Computed values

With r2SCAN + T-matrix and Boltzmann transport, we obtain for a Fe interstitial in 3C-silicon carbide (neutral, 2 unpaired electrons, 1e20 defects/cm³) (remark: this method missed its lab check; leaves out scattering by the defect's spin or reorientation) a ⟨τph-def⁻¹⟩ at 2 THz (IFC perturbation only) of 0.24 ns⁻¹, a ⟨τph-def⁻¹⟩ at 3 THz (IFC perturbation only) of 1.5 ns⁻¹, a ⟨τph-def⁻¹⟩ at 4 THz (IFC perturbation only) of 6.9 ns⁻¹, a ⟨τph-def⁻¹⟩ at 6 THz (IFC perturbation only) of 99 ns⁻¹, a ⟨τph-def⁻¹⟩ at 8 THz (IFC perturbation only) of 130 ns⁻¹ and a ⟨τph-def⁻¹⟩ at 12 THz (IFC perturbation only) of 120 ns⁻¹. Calculations on a Mg substitutional on Ga neighboring a H interstitial in monoclinic gallium(III) oxide (charge +1, spin 1/2, on the Ga site with 6 O at a mean 2.00 Å, about C1 symmetry, nucleus: H with 1 O at 0.98 Å, part of the defect, 3.62 Å from the atom with the most spin) with HSE06 yield an isotropic ¹H HFCC a_iso of -0.04 MHz, a ¹H dipolar hyperfine coupling T (A∥ = a_iso + 2T) of 1.40 MHz and a N↑ − N↓ in the atom's Voronoi cell of 0.000 electrons. With harmonic transition-state theory on optB88-vdW//rev-vdW-DF2, we obtain for the reaction cyclo[CCHCHCHCHCH]* → CHCHCHCHCHC* on Si-terminated C49-TiSi2(021) (axes a < c < b) (remark: the same calculation in rev-vdW-DF2 missed its lab check on barriers) a decadic logarithm of the forward rate coefficient in s⁻¹ at 200 °C of -0.4, a decadic logarithm of the forward rate coefficient in s⁻¹ at 300 °C of 1.8, a decadic logarithm of the forward rate coefficient in s⁻¹ at 400 °C of 3.3 and a log10 of the reverse rate constant in s⁻¹ at 300 °C of 6.1. With PBEsol ΔSCF on r2SCAN+rVV10 geometries, we obtain for a surface Ru atom (bonded to 6 Al and 4 Ru, and to I of the adsorbate; 0.1 Å above the adsorbate-free surface's top heavy atom; one of 2 alike) beside intact adsorbed HI on bare RuAl(110) surface (coverage 1.00 per nm²) (remark: its lab check passed, but had no case like this; at best metastable, as a reacted form is lower) a ΔBE(Ru 3d5/2) vs. the substrate peak of -0.02 eV. Calculations on an As substitutional on O in zinc oxide (ZnO) (charge -1, no free-carrier scattering, 1e20 defects/cm³) with PBEsol (partly with r2SCAN force constants) + T-matrix and Boltzmann transport (remark: the same calculation in r2SCAN missed its lab check on dopants that give free carriers) yield a mode-averaged phonon scattering rate at 1.5 THz due solely to defect-induced mass disorder of 0.92 ns⁻¹, a mode-averaged phonon scattering rate at 2 THz due solely to defect-induced mass disorder of 3.8 ns⁻¹, a mode-averaged phonon scattering rate at 3 THz due solely to defect-induced mass disorder of 13 ns⁻¹ and a mode-averaged phonon scattering rate at 4 THz due solely to defect-induced mass disorder of 7.5 ns⁻¹. With r2SCAN-D4/SMD//B3LYP-D4, we obtain for the aqueous cleavage of the Si-O bond of Si(OH)3-OSO2OH (a cluster model of SiO2 in sulfuric acid) by water (3 further explicit waters, in pure water, associative path) (remark: this method missed its lab check; the change with temperature is unreliable) a per-bond log10 TST rate (rate in s⁻¹) in water alone at T = 80 °C of 7.4 and a per-bond log10 TST rate (rate in s⁻¹) in water alone at T = 160 °C of 8.3. Calculations on an isolated system of one neutral sodium atom and one neutral copper atom (lowest electronic state found, relative to the separate atoms) with scalar-relativistic ωB97M-V (remark: not checked against measurements) yield a V(r = 0.45 Å) of 854.5 eV, a V(r = 0.5 Å) of 625.8 eV, a V(r = 0.6 Å) of 357.8 eV, a V(r = 0.7 Å) of 217.5 eV, a V(r = 0.8 Å) of 134.8 eV and a V(r = 0.9 Å) of 81.92 eV. With HSE06, we obtain for an O vacancy with added 2 H near the interface of amorphous HfO2 on amorphous In2O3 (5.4 Å into the amorphous HfO2 from interface 1) (remark: one site in one model; a nearby site is lower; a lower state of another sort isn't counted; a lower structure may be missing; the passivant doesn't stay bonded at the defect; not checked against measurements) a reaction energy of passivation with H2 as the atomic reservoir, EF at midgap of amorphous In2O3 (negative if exothermic) of -3.73 eV. Calculations on charge-compensated Gd/Ge co-doped polar orthorhombic HfO2 (Pca2_1) with Gd on 12.5% and Ge on 6.25% of cation sites and vacancies on 3.12% of O sites (stress-free, one quasi-random Hf26Gd4Ge2O62 cell) with r2SCAN+rVV10 yield an average Bader charge of Gd of 2.21 e, an average Bader charge of Hf of 2.72 e, an average Bader charge of Ge of 2.48 e and an average Bader charge of O of -1.36 e. With LAK on r2SCAN geometries, we obtain for an O atom (of a hydroxyl; neighbours In at 2.08 Å (which has 5 O), In at 2.13 Å (6 O); H at 0.970 Å; 0.97 Å from the defect) at interstitial H (charge +1; as a hydroxyl; nearest metals In at 2.5 Å, In at 2.7 Å, Ga at 2.7 Å, In at 2.8 Å and In at 2.9 Å) in amorphous In-Ga-Zn oxide (In:Ga:Zn = 10:1:1) (remark: such values missed their lab check; a learned potential made the glass; includes a lasting rearrangement of the glass) a NQCC C_Q for ¹⁷O of -5.93 MHz and a quadrupole asymmetry parameter η of 0.71. Calculations on Ti at the Σ13 (31-40)[0001] STGB in hcp Ru (one solute atom per 0.83 nm²) with r²SCAN (remark: only its sign was checked against measurements; the host has moments that may be an artifact) yield a Rice-Wang embrittlement energy per solute atom, signed negative for embrittlers and positive for cohesion enhancers, solute at its lowest-energy site on either fracture surface of 0.00 eV and an areal change in separation energy caused by the solute, for the most favorable site on either fracture surface of 0.00 J/m². Calculations on MoOF4 adsorbed on a full inhibitor layer of acetic acid (bound by AcOH + OH* → C2H3O2* + H2O; 5.4 per nm²), less one molecule per cell, on amorphous Al2O3 with 7.2 OH per nm² (1.11 nm² cell) with optB88-vdW//r2SCAN+rVV10 (remark: not checked against measurements; a better pose may have been missed; includes a rearrangement of the surface; one patch of a glass that a learned potential made; the reference layer relaxed to a lower form; the slab has a lower form) yield an E_ads of the molecule (negative = bound) of -1.03 eV. Calculations on randomly distributed Pt vacancies in Pt2Al3 (space group P-3m1, #164) (6.0 per 100 lattice sites, or 15% of the Pt sites) with GGA-PBEsol yield a typical dNN(Pt–Pt) of 2.93 Å, a typical dNN(Pt→Al) of 2.49 Å and a typical dNN(Al–Al) of 2.84 Å. With RPBE-D3//r2SCAN+rVV10, we obtain for ClF3 on an initially clean TiO2(101) surface, anatase polymorph (coverage 0.86 per nm², reacted: split into F2Cl (on O) and F (on Ti), 1 Cl-F bond opened) (remark: not checked against measurements; other products may be lower) a reactive adsorption energy relative to the gas-phase molecule (negative = exothermic) of -0.89 eV. With HSE06 on r2SCAN geometries, we obtain for an O atom (neighbours Zn at 2.06 Å (which has 5 O), In at 2.11 Å (4 O), In at 2.14 Å (5 O), Ga at 2.20 Å (5 O); 2.65 Å from the defect) at an O vacancy (charge +1; the missing O was bonded to 1 In, 1 Ga and 2 Zn; nearest metals Zn at 1.8 Å, In at 2.0 Å, Zn at 2.3 Å, Ga at 2.5 Å and Zn at 3.2 Å) in amorphous phase of In-Ga-Zn-O with 1:1:2 cation stoichiometry (remark: not checked against measurements; a learned potential made the glass; it may ionize in a larger cell; this form is never the stable one in HSE06) an oxygen-17 isotropic hyperfine coupling (HFC) of -88.0 MHz, a ¹⁷O hyperfine principal value (smallest in magnitude) of -74.0 MHz, a ¹⁷O hyperfine principal value (intermediate in magnitude) of -74.0 MHz and a principal value of A(¹⁷O) with the largest magnitude of -117 MHz. With harmonic transition-state theory on rev-vdW-DF2, we obtain for the surface reaction Zn(C2H5)(ads) + IrCl3(ads) → Zn(C2H5)Cl(ads) + IrCl2(ads) on Ir(111) (remark: this method missed its lab check on barriers; a bond is so stretched that an adsorbate may be little more than its pieces) a base-10 logarithm of the per-site reverse rate constant in s⁻¹ at 300 °C and unit coverages of 5.0. Calculations on the etch step (*GeH)(*Si)2SiH + HCl(g) → (*GeH)(*Si)SiHCl + *SiH (HCl breaking the Si-Si back bond) on Si0.5Ge0.5(100)-(2×1):H (one H per dimer atom) (at the Si that starts bonded to H at 1.49, Si at 2.35, Si at 2.36 and Ge at 2.46 Å, whose 2.36 Å bond breaks, 1.22 nm² cell) with RPBE//r2SCAN+rVV10 (remark: not checked against measurements; one random arrangement of the alloy) yield an E_ads of the reactant (negative if bound) of 0.16 eV and a reaction energy ΔEr (product relative to isolated reactants) of 0.12 eV. With r²SCAN, we obtain for an O atom (bonded to 1 In, 1 Ga and 1 Zn; 2.95 Å from the defect) at an O vacancy (charge 0; the missing O was bonded to 1 In, 1 Ga and 1 Zn; nearest metals In at 1.5 Å, Zn at 1.7 Å, Ga at 2.7 Å, Zn at 2.9 Å and Zn at 3.5 Å) in InGaZnO4 (amorphous, low density, 4.75 g/cm³) (remark: such values missed their lab check; a learned potential made the glass; includes a lasting rearrangement of the glass) a NQCC C_Q for ¹⁷O of 3.93 MHz and a quadrupole asymmetry parameter η of 0.42. Calculations on adsorbed AlCl3F on Al-terminated Al3Ta(110) with rev-vdW-DF2 yield a total net Bader charge summed over the adsorbate atoms of -1.82 e, a work-function difference between the surface with and without the adsorbate, one adsorbate per 1.4 nm² of 0.54 eV and an upper end of the adsorbate's harmonic vibrational spectrum of 419 cm-1. Calculations on Sc- and Nb-codoped o-HfO2 (Pca2₁), Sc at 12.5% and Nb at 12.5% of the cation sublattice (stress-free, one quasi-random Hf24Sc4Nb4O64 cell) with GGA-PBEsol (remark: not checked against measurements) yield an a-axis lattice constant of 5.213 Å, a b of 4.991 Å and a unit-cell edge c of 5.024 Å. Calculations on the Ru(CH2CHCH2)2···SiH2Cl2 precursor complex on the gas-phase oxidative-addition pathway to RuH(CH2CHCH2)2(SiHCl2) (singlet) with ωB97X-D3(BJ) yield a length of the Si–H bond that is cleaved in the reaction of 1.49 Å, a bond order (Mayer) of the Si–H bond broken on going from reactants to products of 0.92, a Ru–Si distance (bond formed in the reaction) of 2.33 Å, a Mayer bond index of the Ru-Si bond that the reaction creates of 0.85, a Ru–H distance (bond formed in the reaction) of 3.13 Å and a Mayer bond index of the Ru-H bond that the reaction creates of 0.03. Calculations on a free-standing (110) film of 8 cation layers cut from polar orthorhombic (Pca21) HfO2 (polar axis c, in-plane lattice relaxed, with areas as cut, bare) with LDA on r2SCAN+rVV10 geometries (remark: not checked against measurements) yield an E_surf (mean of both faces) of 1.87 J/m², an energy above the bulk monoclinic (P21/c) polymorph of 581.1 meV per cation, an E_rel of the parent crystal (reference: bulk monoclinic P21/c) of 48.6 meV per cation and an absolute difference in E_vac between the top and bottom surfaces of 0.01 eV. With r2SCAN+rVV10//rev-vdW-DF2, we obtain for the reaction Mo((CH3)3CN)2(N(CH3)2)2* → Mo((CH3)3CN)(N(CH3)2)2* + (CH3)3CN* on Si-terminated Mo3Si(110) (remark: this method puts whole depositions too far uphill) an energy of reaction with all species adsorbed separately of -0.77 eV. Calculations on interstitial O in AlSb (space group F-43m) with HSE06 (remark: a lower state may be missing; spin-orbit coupling matters here, and is left out; this method missed its lab check) yield a (0/−2) charge transition level above the VBM of 0.66 eV and a (0/−2) charge transition level below the CBM of 1.10 eV.